1. Ti6InSb (space group Pm-3, cubic): DFT-PBEsol bulk modulus K 124 GPa
2. Hf2Zr2Ti (space group Cmcm, orthorhombic): DFT (r2SCAN) bulk modulus K 99 GPa
3. Ba2S3 (space group I4_1md, tetragonal): DFT (r2SCAN) bulk modulus K 37 GPa
4. ZnC2O4 (space group P2_1/c, monoclinic): r²SCAN+rVV10 bulk modulus K 63 GPa
5. V2MnSi6 (space group C222, orthorhombic): DFT (r2SCAN) bulk modulus K 182 GPa
6. TlLaF4 (space group P4/mmm, tetragonal): DFT (r2SCAN) bulk modulus K 61 GPa
7. V5C2 (space group C2/c, monoclinic): DFT (r2SCAN) bulk modulus K 264 GPa
8. CuZn2AlSe4 (space group I-42m, tetragonal): r²SCAN+rVV10 bulk modulus K 71 GPa
9. Cu2TiAl (space group Fm-3m): DFT (r2SCAN) bulk modulus K 150 GPa
10. Mg2ZrIn3 (space group Cmmm): DFT (r2SCAN) bulk modulus K 69 GPa
11. ZrCuGe2 (space group P4/nmm): DFT (r2SCAN) bulk modulus K 126 GPa
12. Mg4Te3Se (space group P-4m2, tetragonal): r²SCAN+rVV10 bulk modulus K 41 GPa
13. Y4TaN5 (space group I4, tetragonal): DFT (r2SCAN) bulk modulus K 168 GPa
14. Y2Hf2N3 (space group C2/m, monoclinic): DFT (r2SCAN) bulk modulus K 166 GPa
15. La8PbGe5 (space group I-4, tetragonal): DFT (r2SCAN) bulk modulus K 50 GPa
16. SrMgO2 (space group P3121): DFT (r2SCAN) bulk modulus K 95 GPa
17. ZnAlAsSe (space group R3m, rhombohedral): DFT (r2SCAN) bulk modulus K 70 GPa
18. MnAl2Si (space group P4_2/mnm, tetragonal): DFT (r2SCAN) bulk modulus K 131 GPa
19. Fe7GaAl4 (space group Cm, monoclinic): DFT (r2SCAN) bulk modulus K 129 GPa
20. WRh (space group Pmma, orthorhombic): DFT (r2SCAN) bulk modulus K 314 GPa
21. CuCdAlTe3 (space group Cm): DFT (r2SCAN) bulk modulus K 49 GPa
22. NiVTe2 (space group Pmna, orthorhombic): DFT (r2SCAN) bulk modulus K 26 GPa
23. Ca2YO3 (space group Immm): DFT (r2SCAN) bulk modulus K 132 GPa
24. Ta2NbTe6 (space group C2/m, monoclinic): r²SCAN+rVV10 bulk modulus K 40 GPa
25. Nb2Ni2Si3 (space group Cmcm): DFT (r2SCAN) bulk modulus K 199 GPa
26. Nb2CP MAX phase: DFT (r2SCAN) bulk modulus K 233 GPa
27. Ta2Ga (space group P42/mnm): DFT (r2SCAN) bulk modulus K 191 GPa
28. Ba2TaO4 (space group I4/mmm, tetragonal): DFT (r2SCAN) bulk modulus K 124 GPa
29. Ta4GaAlC2 (space group P-6m2, hexagonal): DFT (r2SCAN) bulk modulus K 210 GPa
30. TiMo7 (space group P4/mmm, tetragonal): DFT (r2SCAN) bulk modulus K 252 GPa
31. TaMo (space group Cmmm, orthorhombic): DFT (r2SCAN) bulk modulus K 235 GPa
32. Co7NiSi16 (space group Fm-3m): DFT (r2SCAN) bulk modulus K 196 GPa